First-principles data

Crystal & Space group & Case & Theory & Remark & E$_{surf}$ [J m-2] \\
\hline
HfTiO$_4$ (hafnium titanate) & I4$_1$md & (110) facet, 4.7 Å thin film & PW91 & doubtful: it includes the strain energy of another functional's geometry & 0.94 \\
ZrTiSiGe & P2$_1$/m & (001) facet, 13.6 Å thin film & DFT-PBE & doubtful: it includes the strain energy of another functional's geometry & 2.43 \\
TiSi (titanium monosilicide) & Cmmm & (100) facet, 10.8 Å thin film & DFT-PBE & doubtful: it includes the strain energy of another functional's geometry & 1.44 \\
Li$_4$NH (lithium nitride hydride) & I4$_1$/a & (001) facet, 7.4 Å thin film & WC & doubtful: it includes the strain energy of another functional's geometry & 0.86 \\
CrMo3C2N2 & P-6m2 & (11-20) surface, 4.2 Å film & DFT-PBEsol & doubtful & 3.11 \\
matlockite-type SrFBr & P4/nmm & (100) surface, 8.3 Å film & rVV10 & doubtful: it includes the strain energy of another functional's geometry & 0.60 \\
In2GaP3 & Imm2 & (100) surface, 8.0 Å film & PW91 & doubtful: it includes the strain energy of another functional's geometry & 0.60 \\
Mn2SeTe & R3m & (11-20) surface, 8.5 Å film & DFT-r2SCAN & not the ground state; doubtful: it includes the strain energy of another functional's geometry & 0.38 \\
Ir$_4$Pt & I4/m & (110) facet, 8.6 Å thin film & DFT-PBEsol & - & 3.36 \\
Ga$_2$PAs & Pmc2$_1$ & (110) facet, 10.3 Å thin film & PW91 & doubtful: it includes the strain energy of another functional's geometry & 0.55 \\
FeTaO4 & P21/c & (001) surface, 7.6 Å film & DFT-r2SCAN & not the ground state & 1.42 \\
CuAl2-type iron distannide & - & (101) facet, 6.1 Å thin film & DFT-r2SCAN & not the ground state; doubtful: it includes the strain energy of another functional's geometry & 0.69 \\